At the Boltzmann transport with scattering in proportion to the density of states (r2SCAN's bands fitted to HSE06's, with spin-orbit coupling) level, ordered BiI0.5Cl0.5 [#12] (temperature: 600, bands: hse06, doping: 20) shows a thermoelectric power for 10²⁰ electrons/cm³ at 600 K assuming a relaxation time inversely proportional to the density of states of -19 μV/K and a thermopower at p = 10²⁰ cm⁻³ and T = 600 K with a scattering rate proportional to the density of states of 25 μV/K. According to scattering in proportion to the density of states in r2SCAN with spin-orbit coupling, Sr2IrH5 [I4mm] (temperature: 600, doping: 20) has a thermoelectric power for 10²⁰ electrons/cm³ at 600 K assuming a relaxation time inversely proportional to the density of states of -215 μV/K and a thermopower at p = 10²⁰ cm⁻³ and T = 600 K with a scattering rate proportional to the density of states of 218 μV/K. According to Boltzmann transport with scattering in proportion to the density of states (r2SCAN's bands fitted to HSE06's, with spin-orbit coupling), Cu1 Lu1 Te2 [#62] (temperature: 600, bands: hse06, doping: 20) has a thermoelectric power for 10²⁰ electrons/cm³ at 600 K assuming a relaxation time inversely proportional to the density of states of -154 μV/K and a thermopower at p = 10²⁰ cm⁻³ and T = 600 K with a scattering rate proportional to the density of states of 71 μV/K. According to scattering in proportion to the density of states in r2SCAN with spin-orbit coupling, SnS2 [P63/mmc] (temperature: 600, doping: 20) has a thermoelectric power for 10²⁰ electrons/cm³ at 600 K assuming a relaxation time inversely proportional to the density of states of -171 μV/K and a thermopower at p = 10²⁰ cm⁻³ and T = 600 K with a scattering rate proportional to the density of states of 384 μV/K. At the Boltzmann transport with scattering in proportion to the density of states (r2SCAN's bands fitted to HSE06's, with spin-orbit coupling) level, PbTe [P63/mmc] (temperature: 600, bands: hse06, doping: 20) shows a thermoelectric power for 10²⁰ electrons/cm³ at 600 K assuming a relaxation time inversely proportional to the density of states of 11 μV/K and a thermopower at p = 10²⁰ cm⁻³ and T = 600 K with a scattering rate proportional to the density of states of -64 μV/K. According to scattering in proportion to the density of states in r2SCAN with spin-orbit coupling, Bi2 Ca1 Li4 [#166] (temperature: 600, doping: 20) has a thermoelectric power for 10²⁰ electrons/cm³ at 600 K assuming a relaxation time inversely proportional to the density of states of -165 μV/K and a thermopower at p = 10²⁰ cm⁻³ and T = 600 K with a scattering rate proportional to the density of states of 55 μV/K.